Simulation summary

Nb3B2 [P4/mbm], +2% uniaxial strain along [110]; OFR2; electronic DOS in a window of about ±0.2 eV centered on the Fermi energy: 0.271 states/eV per atom
TiMoReS₆ [No. 8], ε = +3.6% along [100], all other strain components zero; r2SCAN+D3(BJ); electronic DOS in a window of about ±0.2 eV centered on the Fermi energy: 0.168 states/eV per atom; strain-induced change in total energy: 3.978 meV atom⁻¹; σ_uniaxial (tensile > 0): 2.055 GPa
MgLaPd [No. 12], at 2 gigapascals; DFT-r2SCAN; electronic DOS in a window of about ±0.2 eV centered on the Fermi energy: 0.765 states/eV per atom
Ag₂O [No. 166], ε_biax = +1.2% in the (0001) plane; vdW-DF2; electronic DOS in a window of about ±0.2 eV centered on the Fermi energy: 0.754 states/eV per atom; strain-induced change in total energy: 0.274 meV atom⁻¹; mean in-plane stress σ∥ (positive = tensile): 0.532 GPa
Mn₅CoNi [No. 160], ε_biax = +2% in the (0001) plane, all other strains zero; DFT-HSE06; electronic DOS in a window of about ±0.2 eV centered on the Fermi energy: 0.780 states/eV per atom; strain-induced change in total energy: 17.32 meV atom⁻¹; mean in-plane stress σ∥ (positive = tensile): 13.20 GPa
WAl₂OF₅ [No. 107]; DFT-r2SCAN (remark: doubtful: the average over energy may be far from the value at the Fermi level itself, and can even change the other way); electronic DOS in a window of about ±0.2 eV centered on the Fermi energy: 0.594 states/eV per atom
LaIrPd [No. 74], ε_biax = +4.5% in the (001) plane, all other strains zero; DFT-HSE06; electronic DOS in a window of about ±0.2 eV centered on the Fermi energy: 0.514 states/eV per atom; strain-induced change in total energy: 67.04 meV atom⁻¹; mean in-plane stress σ∥ (positive = tensile): 11.02 GPa
Zr6MnSn2 [P-62m], at 6 GPa; DFT-r2SCAN; electronic DOS in a window of about ±0.2 eV centered on the Fermi energy: 1.006 states/eV per atom